Computed values

| Formula | Symmetry | Method | Result | measured |
|---|---|---|---|---|
| triclinic Lu2SnO4 | #2 | r²SCAN+rVV10 | D_calc 8.26 g/cm³; energy relative to the most stable decomposition products 113 meV per atom; energy of cohesion 6.55 eV per atom | - |
| YCu3CrTc3O12 | R-3 | r²SCAN+U | D_calc 6.52 g/cm³; energy relative to the most stable decomposition products 25 meV per atom | - |
| tetragonal Mo3B | #86 | r²SCAN | D_calc 9.46 g/cm³; energy relative to the most stable decomposition products 93 meV per atom; energy of cohesion 5.94 eV per atom; DOS at the Fermi level 0.57 per eV per atom | - |
| rhombohedral BaCa2MnPHF4 | #166 | r²SCAN | D_calc 3.74 g/cm³; energy relative to the most stable decomposition products 93 meV per atom; energy of cohesion 4.68 eV per atom | - |
| tetragonal Fe3Al2 | #79 | GGA-PBEsol | D_calc 6.18 g/cm³; DOS at the Fermi level 0.87 per eV per atom | - |
| tetragonal SrZr2VN5 | #140 | r²SCAN | D_calc 5.93 g/cm³; energy relative to the most stable decomposition products 118 meV per atom; energy of cohesion 6.06 eV per atom; DOS at the Fermi level 0.10 per eV per atom | - |
| triclinic KSr2Ni2O6 | #1 | r²SCAN+U | D_calc 5.00 g/cm³; energy relative to the most stable decomposition products 37 meV per atom | - |
| monoclinic AgSbTe3 | #12 | r²SCAN+rVV10 | D_calc 7.07 g/cm³; energy relative to the most stable decomposition products 41 meV per atom; energy of cohesion 2.74 eV per atom; DOS at the Fermi level 0.06 per eV per atom | - |
| monoclinic Ga2CrO5 | #12 | r²SCAN+U | D_calc 5.59 g/cm³; energy relative to the most stable decomposition products 22 meV per atom; DOS at the Fermi level 0.05 per eV per atom | - |
| TiGa2Sn2 | P2 | r²SCAN | D_calc 6.04 g/cm³; energy relative to the most stable decomposition products 104 meV per atom; energy of cohesion 3.56 eV per atom; DOS at the Fermi level 0.35 per eV per atom | - |
| hexagonal Ru2Be17 | #187 | r²SCAN | D_calc 3.62 g/cm³; energy relative to the most stable decomposition products -3 meV per atom; energy of cohesion 4.27 eV per atom; DOS at the Fermi level 0.20 per eV per atom | Ru2Be17 (phase not stated): density 3.54 g/cm³ (X-ray density) |
| triclinic In3Ge3Te5 | #1 | r²SCAN+rVV10 | D_calc 5.58 g/cm³; energy of cohesion 3.16 eV per atom; DOS at the Fermi level 0.038 per eV per atom | - |
| orthorhombic Fe5Co2Al7 | #65 | r²SCAN | D_calc 5.69 g/cm³; energy relative to the most stable decomposition products 37 meV per atom; energy of cohesion 4.43 eV per atom; DOS at the Fermi level 0.21 per eV per atom | - |
| trigonal Mo4C | #164 | r²SCAN | D_calc 9.44 g/cm³; energy relative to the most stable decomposition products 295 meV per atom; energy of cohesion 5.81 eV per atom; DOS at the Fermi level 0.78 per eV per atom | - |
| orthorhombic NiCuSi2 | #47 | r²SCAN | D_calc 5.89 g/cm³; energy relative to the most stable decomposition products 14 meV per atom; energy of cohesion 4.74 eV per atom; DOS at the Fermi level 0.20 per eV per atom | - |
| orthorhombic ordered GeSe0.8S0.2 | #62 | r²SCAN+rVV10 | D_calc 5.10 g/cm³; energy relative to the most stable decomposition products 29 meV per atom; energy of cohesion 3.64 eV per atom | - |
| tetragonal FeIrPt2 | #139 | r²SCAN | D_calc 18.32 g/cm³; energy relative to the most stable decomposition products 114 meV per atom; energy of cohesion 5.91 eV per atom; DOS at the Fermi level 0.76 per eV per atom | - |
| cubic Sc3TiPd4Sb4 | #215 | r²SCAN | D_calc 7.23 g/cm³; energy relative to the most stable decomposition products 30 meV per atom; energy of cohesion 4.60 eV per atom; DOS at the Fermi level 0.37 per eV per atom | - |
| blossite (Cu2V2O7) | - | r²SCAN | D_calc 4.03 g/cm³; energy relative to the most stable decomposition products 8 meV per atom; energy of cohesion 5.25 eV per atom | density 3.969 g/cm³ (α, single crystal, measured density) |
| Ir2VO7 | P2/c | r²SCAN+rVV10 | D_calc 8.82 g/cm³; energy relative to the most stable decomposition products 32 meV per atom; energy of cohesion 5.45 eV per atom; DOS at the Fermi level 0.36 per eV per atom | - |
| tetragonal LaMgNiN3 | #107 | r²SCAN | D_calc 4.07 g/cm³; energy relative to the most stable decomposition products 138 meV per atom; energy of cohesion 4.75 eV per atom; DOS at the Fermi level 0.29 per eV per atom | - |
| orthorhombic Y2Cu5Bi | #25 | r²SCAN | D_calc 7.77 g/cm³; energy relative to the most stable decomposition products 39 meV per atom; energy of cohesion 4.14 eV per atom; DOS at the Fermi level 0.38 per eV per atom | - |
| monoclinic CoTa2O7 | #12 | r²SCAN+U+rVV10 | D_calc 7.06 g/cm³; energy relative to the most stable decomposition products 70 meV per atom | - |
| BiInTe2 | R-3m | r²SCAN+rVV10 | D_calc 7.33 g/cm³; energy relative to the most stable decomposition products 44 meV per atom; energy of cohesion 2.84 eV per atom; DOS at the Fermi level 0.03 per eV per atom | - |